First-principles data

Formula	Case	Theory	Remark	Result
amorphous In-Ga-Zn oxide (In:Ga:Zn = 3:1:2)	O atom (bonded to 2 In and 2 Zn at 1.98 to 2.34 Å), defect-free, quenched sample 4	r2SCAN with semicore states	such values missed their lab check; a learned potential made the glass	C_Q(¹⁷O) -3.20 MHz
Al0.67Sc0.33N:Be,O (rock salt, Be cation fraction 4.17%, O anion fraction 4.17%)	zero external stress, random alloy modelled by one Al30Sc16Be2N46O2 SQS	r2SCAN+rVV10	-	volume per cation 18.68 Å3
α-quartz silicon dioxide	Zr(Si)-V(O), charge -1, spin 1/2, about C1 symmetry, nucleus: O with 2 Si at 1.60 to 1.62 Å, 3.63 Å from the atom with the most spin	DD-PBE0 on HSE06 geometries	-	Fermi contact hyperfine coupling a_iso of ¹⁷O -5.52 MHz; axial component of the ¹⁷O hyperfine tensor, (A∥ − A_iso)/2 -0.73 MHz; ¹⁷O quadrupolar coupling constant C_Q -5.47 MHz; N↑ − N↓ in the atom's Voronoi cell 0.021 electrons
Ag at the Cu(111)/Al-terminated wurtzite AlN(0001) coincidence interface	area per solute 0.72 nm², supercell with 13:9 surface cells, rotation angle 13.9°, in-plane strains in AlN of -2.2% and -2.2%	RPBE	not checked against measurements; an idealized interface, with no sites tried inside the AlN	segregation energy at the most stable site, relative to a substitutional site in bulk Cu (negative = favorable segregation) -0.28 eV
reaction in which aqueous peracetic acid oxidizes the germanium–hydrogen bond of the GeH(SiH3)F-H cluster model for SiGe	extra explicit H2O: 3, etchant: 1 mol/L, reaction type: multistep oxidation	ωB97M-V/C-PCM//B3LYP-D4	this method missed its lab check	ΔG(separated reactants → reactant complex) at 25 °C 22.4 kJ/mol; ΔG_IM relative to the sum of the isolated reactants (adduct intermediate, T = 25 °C) 24.6 kJ/mol; ΔG of the product complex vs. separated reactants (25 °C) -365.3 kJ/mol
solute hydrogen at the asymmetric (10 -6 -4 1)/(8 -6 -2 -9) interface between two hcp ruthenium grains misoriented by 70°	lowest-lying configuration found, 3.97 solute atoms nm⁻²	r2SCAN + Landauer transport	this method missed its lab check on pure metals' clean boundaries	impurity-induced excess boundary resistance (resistance × area) 0.001 fΩ m²; area-specific resistance 0.761 fΩ m²; average reflection probability R for electrons incident from the (10 -6 -4 1) grain 51.7 %; average reflection probability R for electrons incident from the (8 -6 -2 -9) grain 57.5 %; Landauer conductance divided by cross-sectional area 0.7170 ×10¹⁵ S/m²
gaseous ReH2	name: rhenium dihydride	B2GP-PLYP-D3(BJ)//ωB97X-D3(BJ)	not checked against measurements	negative-ion vertical detachment energy 1.47 eV
gaseous NHNH	10 Pa in N2 carrier gas at 100 Pa	unimolecular rate theory on PBE0-D3(BJ)	the same calculation in ωB97M-V missed its lab check on main-group rates; faster routes may be missing	upper-limit log10 k_tot (k_tot in s⁻¹), single-step unimolecular dissociation, all channels, 100 °C -24.3; upper-limit log10 k_tot (k_tot in s⁻¹), single-step unimolecular dissociation, all channels, 200 °C -17.1; upper-limit log10 k_tot (k_tot in s⁻¹), single-step unimolecular dissociation, all channels, 300 °C -12.3; upper-limit log10 k_tot (k_tot in s⁻¹), single-step unimolecular dissociation, all channels, 400 °C -9.0
a-Si:H (10% H, H12Si108 cell)	one NO molecule, site of lowest insertion energy in one supercell, nearest atom of the unperturbed glass 2.51 Å from its center, tightest contact N–H 2.36 Å	r2SCAN on r2SCAN+rVV10 geometries	not checked against measurements; a learned potential made the glass; the search can miss sites where the gas takes an electron or reacts; for the intact gas, which may also react with the glass	gas insertion energy E_ins (w.r.t. the free gas, negative for binding) -0.05 eV
amorphous InGaZnO4 (cooled at 270 K/ps)	Ga atom (bonded to 4 O; 3.91 Å from the defect) at an O vacancy (charge +2; the missing O was bonded to 2 In and 1 Ga; nearest metals Ga at 2.1 Å, In at 2.4 Å, In at 2.8 Å, Ga at 3.5 Å and In at 3.8 Å)	r²SCAN	not checked against measurements; a learned potential made the glass; includes a lasting rearrangement of the glass; without the cell's charged background, about 0.2 eV higher per unit of positive charge; with the core hole its sign may differ	Ga 1s binding energy shift in the initial-state approximation, relative to the Ga mean in the pristine film 0.39 eV; initial-state Ga 1s core-level binding energy shift relative to the same atom in the defect-free structure 0.54 eV
gaseous RuMe(CO)2	name: dicarbonyl(methyl)ruthenium	CCSD(T)//ωB97X-D3(BJ)	not checked against measurements	vertical ionization energy 8.74 eV; adiabatic ionization potential 7.12 eV; E(neutral) − E(anion) with both at the neutral equilibrium geometry 1.92 eV; EA_adiab 2.22 eV; negative-ion vertical detachment energy 2.43 eV
homogeneous gas reaction MoI4 + H → MoI3 + HI (abstraction by H)	-	transition-state theory with Eckart tunneling on ωB97M-V//ωB97X-D3(BJ)	not checked against measurements; in ωB97M-V at 300 °C it's limited by collisions, so only an upper bound; a lower saddle may exist; overstated, as the saddle lies below the reactants	log10 of the bimolecular rate constant in cm³/(molecule·s) at 100 °C (high-pressure limit) -8.7; log10 of the bimolecular rate constant in cm³/(molecule·s) at 200 °C (high-pressure limit) -8.6; log10 of the bimolecular rate constant in cm³/(molecule·s) at 300 °C (high-pressure limit) -8.6; log10 of the bimolecular rate constant in cm³/(molecule·s) at 400 °C (high-pressure limit) -8.5
Al substituting for Si in a stack of amorphous SiO2 sandwiched between TaN(001) electrodes, with 4.0 nm⁻² of excess O	2.4 Å from the electrode's outer plane at interface 1, at a site bonded to 4 O, 8.0×10¹³ per cm²	HSE	one site in one model; the defect moves or rebonds away from this site; includes another atom's leaving its site; a hybrid's energy for a metal is a doubtful reference; not checked against measurements	formation energy at the electrode's Fermi level (against fcc Al and Si) -0.88 eV
gas-phase dissociative ionization e⁻ + Zr(NH2)2(NMe2) → Zr(NH2)(NMe2) + NH2⁺ + 2 e⁻	-	PBE0-D3(BJ)//ωB97X-D3(BJ)	not checked against measurements; a ground state's spin is unsure	0 K thermochemical limit for the reaction 15.53 eV
gas-phase reaction NiCp2 + NH3 → NiCp(NH2) + CpH	-	transition-state theory on r2SCAN-D4//PBE0-D3(BJ)	not checked against measurements; the saddle lies below the separated products; the barrier from the reactants' complex may be much higher	log10 k_eff (s⁻¹) per molecule at 100 Pa co-reactant pressure and 200 °C -10.5; log10 k_eff (s⁻¹) per molecule at 100 Pa co-reactant pressure and 300 °C -8.0; log10 k_eff (s⁻¹) per molecule at 100 Pa co-reactant pressure and 400 °C -6.3
Ta(CH3O) adsorbed on the (110) facet of Al3Ta with Al as the terminating layer	-	RPBE//rev-vdW-DF2	the same calculation in rev-vdW-DF2 missed its lab check	E_f (vs. Ta(s), CH4(g), H2O(g), H2(g)) 1.33 eV
the aqueous equilibrium [Si(C2H4NO2)(OH)3] + H2O ⇌ [Si(C2H4NO2)(OH)4]⁻ + H⁺	ligand, in any protonation state: glycinate	LC-ωPBE-D3(BJ)/SMD//B3LYP-D4 with no outer waters and a literature proton hydration energy	the same calculation in ωB97M-V/SMD missed its lab check; the method's mean absolute error on like measurements is 4.1 log units	pK_a at 25 °C 11.4
V_O-2H complex in a-GaZnO with Ga:Zn = 5:1	-	HSE06 (relaxed in HSE06)	a learned potential made the glass; not checked against measurements	standard deviation over sites of the reaction energy per H for filling the vacancy from H2 gas, charge state 0 empty and 0 filled, Fermi level at the CBM 0.30 eV; standard deviation over sites of the reaction energy per H for filling the vacancy from H2 gas, charge state +2 empty and 0 filled, Fermi level at the CBM 0.31 eV
wurtzite aluminum nitride	Cl(i) defect, net charge +1 e	HSE	-	separation of chlorine from its 2nd nearest neighbouring nitrogen atom 2.25 Å; bond-stretching force constant between chlorine and its 2nd closest nitrogen atom 4.2 eV/Å²
gaseous ReO2⁻	triplet, anion of: rhenium dioxide	B2GP-PLYP-D3(BJ)//ωB97X-D3(BJ)	the singlet is spin-contaminated, so the true gap is probably about twice this	E_el(S = 0) − E_el(S = 1) 0.28 eV
gas-phase dissociative electron attachment e⁻ + EtPO3H2 → CH2P(O)(OH)2 + CH3⁻	parent molecule: ethylphosphonic acid	PBE0-D3(BJ)//ωB97X-D3(BJ)	not checked against measurements	0 K thermochemical limit for the reaction 3.85 eV
coherent rutile TiO2/HfO2 multilayer with periodic (110) stacking	1 and 3 cation planes in turn, stress-free, space group Pm, the ideal rutile cell's axes a ≤ b, single domain at 0 K and fixed strain	GGA-PBEsol	the same calculation in r2SCAN+rVV10 missed its lab check; the cell is polar, so this may be a frozen ferroelectric's response; undoped rutile TiO2 comes out much too soft	orientationally averaged static dielectric constant 31.3; ε_⊥(ω = 0) normal to the layers 32.3; static k-value in the a direction 31.2; static κ along the b axis 31.2; ε_c(0) 31.6
amorphous 2:1:1 indium-gallium-zinc oxide	O atom (bonded to 4 In; 2.99 Å from the defect) at interstitial H (charge -1; as H on metal; nearest metals In at 1.8 Å, In at 1.9 Å, Ga at 2.8 Å, In at 3.4 Å and Ga at 3.5 Å)	HSE06 on r2SCAN geometries	such values missed their lab check; a learned potential made the glass; usually not the lowest form at this charge; the sign means little, as η is near 1	C_Q(¹⁷O) 2.13 MHz
initially bare Cu(110), then modified (added Cl: 1.4 per nm²)	recoil ejection of CuCl from the surface, kick along the outward normal to the group CuCl as a whole with ligands that it shared with its neighbours, which has 7 Cu-Cu and 1 Cl-Cu bonds to the surface and whose Cu lies 1.83 Å below the highest atom, 0.72 nm² cell at 0 K, one trajectory after a recoil of 4.452 eV	r2SCAN molecular dynamics	-	displacement of the most displaced slab atom as the departing CuCl clears the surface 0.26 Å